Computed values

vacuum-separated ZrO2 (111) slab containing 5 cation planes and constructed from the non-centrosymmetric orthorhombic structure (space group Pca2_1), polar c axis, +3% in-plane biaxial strain, 1 OH⁻ on the P+ face and 1 H⁺ on the P− face per 49 Å² by r2SCAN+rVV10 (remark: not checked against measurements) → ⟨M–O⟩ bond length of 2-coordinated O at the positive polar (P⁺) termination 2.03 Å, mean QTAIM charge of O with 2 nearest-neighbour cations at the polarisation's positive face -1.29 e, ⟨M–O⟩ bond length of 3-coordinated O at the positive polar (P⁺) termination 2.17 Å, mean QTAIM charge of O with 3 nearest-neighbour cations at the polarisation's positive face -1.33 e, ⟨M–O⟩ bond length of 4-coordinated O at the positive polar (P⁺) termination 2.20 Å, mean QTAIM charge of O with 4 nearest-neighbour cations at the polarisation's positive face -1.35 e
a free-standing (111) film of 5 cation layers cut from non-polar orthorhombic (Pbcn) HfO2, indexed on a 4.9 × 5.7 × 5.2 Å cell, with 2 H2O taken up on each face per 48 Å² cell by r2SCAN+rVV10 (remark: not checked against measurements) → mean bond length of surface oxygen with 2 cation neighbours 1.99 Å, average net atomic charge (Bader) of surface oxygen with 2 cation neighbors -1.29 e, mean bond length of surface oxygen with 3 cation neighbours 2.11 Å, average net atomic charge (Bader) of surface oxygen with 3 cation neighbors -1.34 e, average M–OH bond length for surface OH coordinated to 1 cation 2.02 Å, mean net Bader charge of OH attached to 1 cation at the surface -0.67 e
a free-standing (011) film of 6 cation layers cut from monoclinic (P21/c) Hf0.5Zr0.5O2, Hf and Zr in alternate planes, bare by r2SCAN+rVV10 (remark: not checked against measurements) → mean bond length of surface oxygen with 2 cation neighbours 1.98 Å, average net atomic charge (Bader) of surface oxygen with 2 cation neighbors -1.21 e, mean bond length of surface oxygen with 3 cation neighbours 2.12 Å, average net atomic charge (Bader) of surface oxygen with 3 cation neighbors -1.33 e